First-principles data

## BaTiO3 perovskite, 4 Ba replaced by K and 4 Ti replaced by Nb, 8 formula units, single quasirandom supercell relaxed to zero stress, Cc, pseudocubic axes ordered a ≤ b ≤ c
PBEsol results
remark: the same calculation in r2SCAN+rVV10 missed its lab check; the cell is polar, so this may be a frozen ferroelectric's response
soft-mode frequency along a: 63 cm-1
soft-mode frequency along b: 63 cm-1
soft-mode frequency along c: 63 cm-1
soft-mode share of the ionic permittivity along a: 0.12
soft-mode share of the ionic permittivity along b: 0.22
soft-mode share of the ionic permittivity along c: 0.22

## (Na, Ta) co-substituted perovskite SrTiO3 (1 Na on Sr sites and 1 Ta on Ti sites per 8 formula units), single SQS realization, lattice and atoms fully relaxed at zero pressure, Cm, axes a_pc ≤ b_pc ≤ c_pc
r2SCAN+rVV10 results
remark: this method missed its lab check; the cell is polar, so this may be a frozen ferroelectric's response; omits the quantum motion that keeps real SrTiO3 non-polar
soft-mode frequency along a: 134 cm-1
soft-mode frequency along b: 106 cm-1
soft-mode frequency along c: 106 cm-1
soft-mode share of the ionic permittivity along a: 0.10
soft-mode share of the ionic permittivity along b: 0.14
soft-mode share of the ionic permittivity along c: 0.14

## rock-salt SrO with 8 Ba for Sr in 16 formula units, one quasi-random cell, stress-free, space group P1, pseudocubic axes a ≤ b ≤ c
PBEsol results
remark: the same calculation in r2SCAN+rVV10 missed its lab check
soft-mode frequency along a: 60 cm-1
soft-mode frequency along b: 65 cm-1
soft-mode frequency along c: 60 cm-1
soft-mode share of the ionic permittivity along a: 0.52
soft-mode share of the ionic permittivity along b: 0.21
soft-mode share of the ionic permittivity along c: 0.12

## rock-salt SrO with 4 Be for Sr in 16 formula units, one quasi-random cell, stress-free, space group P1, pseudocubic axes a ≤ b ≤ c
r2SCAN+rVV10 results
remark: this method missed its lab check
soft-mode frequency along a: 243 cm-1
soft-mode frequency along b: 205 cm-1
soft-mode frequency along c: 175 cm-1
soft-mode share of the ionic permittivity along a: 0.11
soft-mode share of the ionic permittivity along b: 0.08
soft-mode share of the ionic permittivity along c: 0.11

## superlattice of alternating (110) layers of rock-salt MgO and ZnO, 1/1 cation-plane stacking, stress-free, P4/mmm, pseudocubic a ≤ b
r2SCAN+rVV10 results
remark: this method missed its lab check
soft-mode frequency along a: 198 cm-1
soft-mode frequency along b: 198 cm-1
soft-mode frequency along c: 269 cm-1
soft-mode share of the ionic permittivity along a: 0.18
soft-mode share of the ionic permittivity along b: 0.18
soft-mode share of the ionic permittivity along c: 0.51

## GdScO3 with the perovskite structure, (111)-oriented film under -2% biaxial strain, space group P21/c, pseudocubic setting with a ≤ b ≤ c
r2SCAN+rVV10 results
remark: this method missed its lab check; r2SCAN+rVV10 missed a lab check of how strain shifts anatase's soft mode
soft-mode frequency along a: 130 cm-1
soft-mode frequency along b: 175 cm-1
soft-mode frequency along c: 175 cm-1
soft-mode share of the ionic permittivity along a: 0.60
soft-mode share of the ionic permittivity along b: 0.25
soft-mode share of the ionic permittivity along c: 0.25

## MgO:Be (rock salt, 1 Be_Mg in 16 f.u.), (001) film clamped to the lattice of VN, space group Cm, pseudocubic axes a ≤ b
r2SCAN+rVV10 results
remark: this method missed its lab check; r2SCAN+rVV10 missed a lab check of how strain shifts anatase's soft mode
soft-mode frequency along a: 419 cm-1
soft-mode frequency along b: 419 cm-1
soft-mode share of the ionic permittivity along a: 0.15
soft-mode share of the ionic permittivity along b: 0.15
soft-mode share of the ionic permittivity along c: 0.38

## periodic (001) heterostructure of alternating BaTiO3 and CaTiO3 perovskite layers, 1 and 1 cation planes in turn, stress-free, space group Pmm2, pseudocubic axes a ≤ b
r2SCAN+rVV10 results
remark: this method missed its lab check; the cell is polar, so this may be a frozen ferroelectric's response
soft-mode frequency along a: 121 cm-1
soft-mode frequency along b: 170 cm-1
soft-mode frequency along c: 128 cm-1
soft-mode share of the ionic permittivity along a: 0.27
soft-mode share of the ionic permittivity along b: 0.52
soft-mode share of the ionic permittivity along c: 0.79